Calculated properties

Task: estimate the r2SCAN result for monoclinic ordered HgGeAs0.5P1.5 [C2, No. 5].
Answer: phonon band center 194 cm⁻¹, Debye temperature from the mean lattice vibrational frequency 372 K, largest phonon band gap 35 cm⁻¹, phonon zero-point energy E_ZP 36.0 meV/atom and specific heat capacity at constant volume c_V (T = 298 K) 0.254 J/(g K)

Q: What does r2SCAN+rVV10 give for monoclinic C4H7NO4 [P21, No. 4]?
A: The mean on-site interatomic force constant (IFC) for C is 849 N/m, the mean on-site interatomic force constant (IFC) for H is 230 N/m, the mean on-site interatomic force constant (IFC) for O is 448 N/m and the mean on-site interatomic force constant (IFC) for N is 952 N/m.